compound, space group, system, theory, remark, electron effective mass [m0], experimental value
rhombohedral antimony selenide, -, "ultrathin sheet, 2 layers thick", PBE+D3(BJ), doubtful: the gap is so narrow that the bands may be inverted, 0.11, -
LaBiAl2O6, R3, -, DFT (r2SCAN), -, 0.37, -
monoclinic Sn2Ge2Se3Te, Pm, "ultrathin sheet, 2 layers thick", optB88-vdW, -, 0.23, -
tetragonal ZnInGaTe4, I-4, -, DFT (r2SCAN), doubtful, 0.14, -
Bi2Te3 (bismuth telluride), -, ultrathin sheet, DFT (PBEsol), -, 0.09, -
ScBi3S2Se2Te2, -, ultrathin sheet, DFT (PBEsol), -, 0.17, -
cubic K2AgSbCl6, -, -, DFT (PBEsol), -, 0.35, -
monoclinic In2SiGeO7, Cm, -, DFT (PBEsol), -, 0.30, -
CsPbBrCl2 perovskite, P4/mmm, -, DFT (PBE), -, 0.22, -
BiSbS2Br2, Pmn21, -, PBE+D3(BJ), -, 0.40, -
B1 strontium oxide, -, -, PBE+D3(BJ), -, 0.53, "electron mass = 0.77 m_e (polaron, Hall mobility)"
orthorhombic NaBiSSe, Pmn2_1, -, PBE+D3(BJ), -, 0.32, -
monoclinic HfZrBr8, P2, -, SCAN, doubtful, 5.47, -
monoclinic Cs3P2Br7Cl2, Cm, -, DFT (r2SCAN), doubtful, 0.46, -
monoclinic LiAuI4, P2_1/c, "ultrathin sheet, layer number N = 1", PBEsol+D3, doubtful, 1.68, -
orthorhombic CsYCdN2, P222, -, DFT (PBEsol), -, 0.28, -